DFT results

Compound; Space group; System; Theory; Remark; Result
4H-silicon carbide; -; P_C–C_i pair, on the hexagonal site of C, net spin 1 μB at charge 0 and 0 μB at charge -1; DD-r²SCAN; such values missed their lab check; "relaxation energy (charge 0, from the geometry of charge -1) 0.45 eV; Huang Rhys factor (charge 0, from the geometry of charge -1) 7.3; effective phonon energy (charge 0, along the 0/-1 configuration coordinate) 55 meV; relaxation energy (charge -1, from the geometry of charge 0) 0.40 eV; Huang Rhys factor (charge -1, from the geometry of charge 0) 6.2; effective phonon energy (charge -1, along the 0/-1 configuration coordinate) 57 meV"
wurtzite gallium nitride; #186; Li_Ga–Zn_Ga pair, net spin 2 μB at charge +1 and 1 μB at charge 0; r2SCAN meta-GGA; "the spin is unsure; from an extrapolated curve; such values missed their lab check"; "relaxation energy (charge +1, from the geometry of charge 0) 0.68 eV; Huang Rhys factor (charge +1, from the geometry of charge 0) 16"
alpha-quartz SiO2; P3221; C on Si's site next to F on O's site, net spin 0 μB at charge +1 and 1 μB at charge 0, in a metastable form at charge 0; HSE06 hybrid DFT; such values missed their lab check; "relaxation energy (charge +1, from the geometry of charge 0) 2.57 eV; Huang Rhys factor (charge +1, from the geometry of charge 0) 46; effective phonon energy (charge +1, along the +1/0 configuration coordinate) 51 meV; relaxation energy (charge 0, from the geometry of charge +1) 1.99 eV; Huang Rhys factor (charge 0, from the geometry of charge +1) 32; effective phonon energy (charge 0, along the +1/0 configuration coordinate) 57 meV"
HfZrO4 (HZO); #7; V_O–V_O pair, on the O site with 2 Hf + 1 Zr neighbours at a mean 2.11 Å and the O site with 2 Hf + 2 Zr neighbours at a mean 2.19 Å, net spin 0 μB at charge -2 and 1 μB at charge -3; r2SCAN meta-GGA; "one charge is never the lowest (negative U); one charge would lose its carrier to a band; such values missed their lab check"; "relaxation energy (charge -2, from the geometry of charge -3) 0.81 eV; Huang Rhys factor (charge -2, from the geometry of charge -3) 23; effective phonon energy (charge -2, along the -2/-3 configuration coordinate) 27 meV; effective phonon energy (charge -3, along the -2/-3 configuration coordinate) 26 meV"
C; Fd-3m; Tc on C's site, net spin 1 μB at charge 0 and 0 μB at charge -1; DD-r²SCAN; such values missed their lab check; "relaxation energy (charge 0, from the geometry of charge -1) 0.03 eV; Huang Rhys factor (charge 0, from the geometry of charge -1) 0.35; effective phonon energy (charge 0, along the 0/-1 configuration coordinate) 91 meV; relaxation energy (charge -1, from the geometry of charge 0) 0.03 eV; Huang Rhys factor (charge -1, from the geometry of charge 0) 0.35; effective phonon energy (charge -1, along the 0/-1 configuration coordinate) 94 meV"
bixbyite indium oxide; #206; N_O–V_O pair, net spin 1 μB at charge +2 and 0 μB at charge +1, in a metastable form at charge +2; r2SCAN meta-GGA; "one charge is never the lowest (negative U); from an extrapolated curve; such values missed their lab check"; "relaxation energy (charge +2, from the geometry of charge +1) 0.59 eV; Huang Rhys factor (charge +2, from the geometry of charge +1) 19"
α-Al2O3; R-3c; interstitial W, net spin 0 μB at charge 0 and 1 μB at charge -1; HSE06 hybrid DFT; "a lower electronic state was found; one charge is never the lowest (negative U); from an extrapolated curve; such values missed their lab check"; relaxation energy (charge -1, from the geometry of charge 0) 2.71 eV
monoclinic hafnium oxide; #14; S_O–V_O pair, on the O site with 3 Hf neighbours at a mean 2.08 Å and the O site with 3 Hf neighbours at a mean 2.08 Å, net spin 0 μB at charge +2 and 1 μB at charge +1, in a metastable form at charge +1; r2SCAN meta-GGA; "it has rearranged away from the named sites; such values missed their lab check"; "relaxation energy (charge +2, from the geometry of charge +1) 1.12 eV; Huang Rhys factor (charge +2, from the geometry of charge +1) 44; effective phonon energy (charge +2, along the +2/+1 configuration coordinate) 21 meV; relaxation energy (charge +1, from the geometry of charge +2) 0.87 eV; Huang Rhys factor (charge +1, from the geometry of charge +2) 34; effective phonon energy (charge +1, along the +2/+1 configuration coordinate) 19 meV"